Within DFT-PBEsol, Sc-alloyed layered hexagonal AlN (buckling fixed at zero) with an overall Sc cation fraction of 16.7% and layer-by-layer dopant filling of contiguous basal planes (supercell of Al40Sc8N48, σij = 0 for all components) (remark: the same calculation in HSE06 missed its lab check) is found to have a theoretical electronic band gap (counting any defect levels) of 2.7 eV. An ordered monolayer of the carboxylic acid C12H24O3 (R-COOH → RCOO* + ½ H2, R = 11-hydroxyundecyl) on bare Ru(0001) (4.54 molecules per nm², 2 per cell) was studied in BEEF-vdW on rev-vdW-DF2 geometries (remark: not checked against measurements), where its ΔE_rxn per molecule (vs uncoated surface + gas, negative if favourable) equals -1.67 eV and its work function of the unfunctionalized surface equals 5.23 eV. Within transition-state theory on r²SCAN+rVV10, the reaction BuNH2 → C4H10N* + H* (by N-H scission, with the H going to the surface's N; BuNH2 = butylamine) on clean TiN(100) (1.16 nm² surface unit cell, gas-phase pressure of 10 Pa) (remark: this method missed its lab check on sticking probabilities) is found to have a log10 of the forward prefactor in s⁻¹ at 250 °C, with the adsorbed state as the initial state of 12.7 and a common logarithm of the forward reaction rate coefficient (per second, from the adsorbed state) at 250 °C of 4.4. Within ωB97M-V//PBE0-D3(BJ), the gas-phase reaction Ga(NHtBu)3 → Ga(NHtBu)2 + NHtBu (remark: not checked against measurements) is found to have a bond dissociation energy at 298 K (as an enthalpy) of 344.5 kJ/mol, a reaction Gibbs energy, ΔrG, at T = 298 K and p = 1 bar of 282 kJ/mol, a reaction Gibbs energy, ΔrG, at T = 500 K and p = 1 bar of 237 kJ/mol and a reaction Gibbs energy, ΔrG, at T = 700 K and p = 1 bar of 193 kJ/mol. Ge on Si's site next to a vacancy of Si in diamond cubic Si (space group Fd-3m) (in its lowest form at each charge) was studied in DFT-HSE06 (remark: the spin is unsure; a charge isn't stable at this strain), where its strain-induced change in formation energy of the defect in charge state -1 with the Fermi level at the valence band maximum, most favourable orientation, (001) biaxial strain of -2% equals -813 meV. Within DFT-HSE06, a silver substitutional on aluminum in 2H-aluminium nitride is found to have an upper limit of the stable charge-state range of 1 e and a lower end of the stable charge-state range of -2 e. Within r²SCAN-D4//ωB97X-D3(BJ), the gas-phase dissociative electron attachment e⁻ + Si(nPr)Cl → SiCl⁻ + nPr (remark: not checked against measurements) is found to have a thermochemical onset at 0 K of 1.33 eV. vacant O site near the boundary between non-crystalline HfO2 and non-crystalline In2O3 (5.4 Å from interface 1 on the amorphous HfO2 side) was studied in DFT-r2SCAN (remark: one site in one model; one charge is only metastable; a nearby site is lower; a lower state of another sort isn't counted; a lower structure may be missing; the same calculation in HSE06 missed its lab check), where its ε(+2/+1) − E_VBM, a-In2O3 equals 2.97 eV and its ε(+2/0) − E_VBM, a-In2O3 equals 2.63 eV. Within DFT-HSE06, an As vacancy near the Al2O3/cation-terminated In0.5Ga0.5As(001) interface (at a depth of 7.9 Å in In0.5Ga0.5As from interface 2 with Al2O3, bottom In0.5Ga0.5As(001) face with cation termination, site with bonds to 2 Ga and 2 In) (remark: one site in one model; one charge is only metastable; this method missed its lab check) is found to have a +1/0 trap level above the In0.5Ga0.5As valence band edge of 0.76 eV, a thermodynamic transition level (+1/0), energy below the conduction band edge of In0.5Ga0.5As of -0.24 eV, an ε(+1/0) − E_VBM, a-Al2O3 of 2.64 eV, a trap level (+1/0) below EC of a-Al2O3 of 2.79 eV, a +1/-1 trap level above the In0.5Ga0.5As valence band edge of 0.71 eV and a thermodynamic transition level (+1/-1), energy below the conduction band edge of In0.5Ga0.5As of -0.19 eV. Within DFT-HSE06, a nitrogen substitutional on oxygen in B1 magnesia (charge-state-specific ground-state geometry) (remark: the supercell may bias an open shell's anisotropy; not checked against measurements) is found to have a strain derivative of the formation energy in charge state 0 under tensile biaxial strain in the (001) plane of -44 meV/%, a strain derivative of the defect formation energy for uniaxial stress along [110] (tensile strain positive), charge state 0, minimum over defect orientations of -42 meV/% and a highest slope of formation energy vs. tensile strain among defect orientations, uniaxial stress along [110], charge 0 of 0 meV/%. Within DFT-r2SCAN, Pca2₁ HfO2 with 3.12% Ca on cation sites, compensated by vacancies on 1.56% of O sites ((001) layer under equibiaxial strain of 0%, one Hf31CaO63 special quasi-random cell, domain-wall-free switching through Pbcm with oxygen displaced across the cation layers) (remark: the same calculation in r2SCAN+rVV10 missed its lab check; real films switch at far lower fields) is found to have an Ec,int from the path's maximum slope, forward direction of 19.1 MV/cm and an Ec (intrinsic, max. path slope, backward) of 19.1 MV/cm. The reaction OH(surface) + HF(g) → F(surface) + H2O(g) on amorphous HfO2 with 6.7 OH per nm², after replacing 0.8 OH per nm² by F (1.20 nm² cell) was studied in HSE06//r²SCAN+rVV10 (remark: not checked against measurements; one patch of a glass that a learned potential made), where its mean energy change of the reaction on going from zero to this coverage equals -0.77 eV. Within LAK on r²SCAN geometries, a Ga atom (bonded to 5 O; 3.89 Å from the defect) at interstitial H (charge -1; as H on metal; nearest metals Ga at 1.6 Å, Zn at 1.9 Å, Ga at 2.5 Å, Zn at 3.2 Å and Zn at 3.5 Å) in amorphous In-Ga-Zn oxide (In:Ga:Zn = 1:3:6) (remark: such values missed their lab check; a learned potential made the glass; usually not the lowest form at this charge) is found to have a nuclear quadrupole coupling constant C_Q of ⁷¹Ga of -18.1 MHz. An O atom (bonded to 2 In and 1 Zn; 3.39 Å from the defect) at interstitial H (charge -1; as H on metal; nearest metals In at 1.8 Å, In at 1.9 Å, Zn at 2.8 Å, Zn at 3.0 Å and Zn at 3.3 Å) in amorphous InGaZnO4 of low density (5.24 g/cm³) was studied in HSE06 on r²SCAN geometries (remark: such values missed their lab check; a learned potential made the glass; usually not the lowest form at this charge; includes a lasting rearrangement of the glass), where its nuclear quadrupole coupling constant C_Q of ¹⁷O equals 5.26 MHz. An O atom (bonded to 4 In; 3.38 Å from the defect) at interstitial H (charge -1; as H on metal; nearest metals In at 1.8 Å, Ga at 1.8 Å, In at 3.1 Å, Ga at 3.1 Å and In at 3.4 Å) in amorphous In-Ga-Zn oxide (In:Ga:Zn = 3:1:1) was studied in DFT-r2SCAN (remark: such values missed their lab check; a learned potential made the glass; usually not the lowest form at this charge), where its nuclear quadrupole coupling constant C_Q of ¹⁷O equals -2.47 MHz and its asymmetry parameter η of the electric field gradient tensor equals 0.46. Within DFT-r2SCAN, an aluminum substitutional on silicon adjacent to a boron substitutional on silicon in 4H-carborundum (4H structure, net charge 0, Cs-symmetric geometry) (remark: the structure may be metastable in r2SCAN) is found to have an average distance between the defect B atom and 2 neighboring C atoms of 1.635 angstrom and a total magnetic moment (spin contribution) of 0 Bohr magnetons. Within transition-state theory on r²SCAN on r²SCAN+rVV10 geometries, one Ne atom in amorphous organosilicate dielectric (SiCOH) averaging 0.33 methyl groups per silicon atom (simulated as Si30C10O55H30) (remark: not checked against measurements; the glass is a bond-switching model; uncertain by an order of magnitude or more; a real film may be far more permeable) is found to have a log10 of the permeability coefficient in mol/(m·s·Pa) at infinite dilution and 25 °C, median over 5 simulation cells of -16.8, a log10 of the permeability coefficient in mol/(m·s·Pa) at infinite dilution and 200 °C, median over 5 simulation cells of -15.5 and a log10 of the permeability coefficient in mol/(m·s·Pa) at infinite dilution and 400 °C, median over 5 simulation cells of -14.8. Within PBE0-D3(BJ)/SMD//B3LYP-D4, the splitting of the silicon model compound SiH2(OH)-SiH2OH at the Si-Si bond by the OH⁻ anion in water (microsolvated by 3 extra waters, 1 mol/L etchant, associative route) (remark: this method missed its lab check) is found to have a Gibbs free energy of activation ΔG‡ at 25 °C for the greatest climb from the reactants or any previously reached minimum of 55.8 kJ/mol and a base-10 logarithm of the per-bond Eyring rate in s⁻¹ at 25 °C and an etchant concentration of 1 mol L⁻¹ of 3.0. Within LAK on r²SCAN geometries, Ge (Fd-3m) doped with 1.85 at.% substitutional Te (8.1×10²⁰ cm⁻³) (periodic dopants in the neutral charge state, undoped r2SCAN lattice vectors, spin-orbit effects omitted, bottom of the conduction band taken at L) (remark: the same calculation in HSE06 missed its lab check) is found to have a theoretical doping-induced change in the separation of the host-like conduction and valence band edges of -0.090 eV. The reaction Al(CH3)* + F* + CH4(g) → Al(CH3)2* + HF(g) at a top Al atom (originally bonded to 3 O and 3 F) on surface-fluorinated α-Al2O3(0001), 15.3 F nm⁻² (1.37 nm² surface cell) was studied in HSE06-D3(BJ)//r²SCAN+rVV10 (remark: not checked against measurements), where its reaction energy of the ligand's uptake equals 3.06 eV. Within harmonic transition-state theory on RPBE//rev-vdW-DF2, the decomposition of adsorbed Si3H8 to adsorbed SiH3SiH2SiH2 and adsorbed H on silicon-terminated tetragonal MoSi2(112) with 16.9 extra silicon atoms preadsorbed per square nanometer (surface cell area 1.24 nm²) (remark: the surface itself rearranges; the layer rearranges into a lower form than its reference; the layer has a lower arrangement that the search missed; counts from the reactant's rearranged layer) is found to have a log₁₀(k_−1/s⁻¹), reverse step, per site with θ = 1 for each reacting adsorbate, T = 300 °C of -4.0. Within HSE06 + Boltzmann transport with a constant mean free path, nickel digermanide (NiGe2) (space group #64) (crystal structure from r²SCAN, lattice constants ordered c < b < a) (remark: not checked against measurements) is found to have an orbital contribution to the transverse MR ratio (3-axis avg., B·λ = 100 T·nm) of 2.3 %, an orbital contribution to the transverse MR ratio (3-axis avg., B·λ = 1000 T·nm) of 55 %, a relative resistivity change from orbital motion in a longitudinal magnetic field, averaged over three axes at Bℓ = 100 T nm of 0.89 % and a relative resistivity change from orbital motion in a longitudinal magnetic field, averaged over three axes at Bℓ = 1000 T nm of 16 %. Within rev-vdW-DF2 on r²SCAN+rVV10 geometries, the reaction P-O + HCl → P-Cl + H-O of one molecule with one P-O bond in PSG with a 1:8 P:Si atomic ratio (modeled as Si32P4O74) (local geometry of one site picked for a low-energy final state: 1.58 Å bond from the attacked P (4 O ligands) to the leaving O (bound to 1 P and 1 Si, 143° apart)) (remark: barely checked against measurements; the glass is a bond-switching model; probably about 0.2 eV too low, to judge by coupled cluster on molecules) is found to have a relative TS energy ΔETS (w.r.t. the gas-phase reactant and guest-free glass) of 2.42 eV and an ETS − E(lowest state of the molecule beside the bond) of 2.47 eV. Within DFT-HSE06, a regular Hf-O bond near the interface of amorphous HfO2 on amorphous InGa3Zn2O8 (1.6 Å into the amorphous HfO2 from interface 2, total charge 0, reaction: Hf-O + HF → Hf-F + H-O) (remark: one path at one site in one model; the start was held apart, and is no minimum; not checked against measurements) is found to have an energy change from the isolated neutral site and gaseous HF to the initial state of 0.93 eV.